Simulation summary

Formula  System  Theory  Remark  Log10 of the uptake rate on TiN(100) over that on Si3N4 (150 °C)  Log10 of the uptake rate on TiN(100) over that on Si3N4 (250 °C)
bare TiN(100) surface relative to an amorphous Si₃N₄ surface with NH₂ and NH densities of 4.3 and 4.3 nm⁻²  initial uptake of RuO4 after the inhibitor trimethoxy(phenyl)silane (100 Pa; a layer with a one-molecule gap in each cell wherever it stays), precursor partial pressure 10 Pa  transition-state theory on optB88-vdW//r²SCAN+rVV10 (no better than guessing on published processes)  r2SCAN+rVV10 missed its lab check on sticking probabilities; first steps on ideal surfaces, not a film's selectivity; one patch of a glass that a learned potential made; the slab has a lower form; this approach missed its lab check on selectivity; uptake on TiN(100) may be too high  7.9  7.3